Within r²SCAN on HSE06 geometries, a pair made of Be replacing Ga and Li replacing Ga in monoclinic gallium(III) oxide (charge 0, spin 1/2, on the Ga site with 4 O at a mean 1.84 Å and the Ga site with 4 O at a mean 1.84 Å, about C1 symmetry) is found to have a net spin on all the Be atoms of 0.00 electrons, a net spin on all the Ga atoms of -0.02 electrons, a net spin on all the Li atoms of 0.00 electrons and a net spin on all the O atoms of 1.03 electrons.
Within HSE06, Be replacing Si in 4H-silicon carbide (4H polytype, charge 0, spin 1, on the hexagonal site of Si, about Cs symmetry) is found to have a net spin on all the Be atoms of 0.13 electrons, a net spin on all the C atoms of 1.79 electrons and a net spin on all the Si atoms of 0.08 electrons.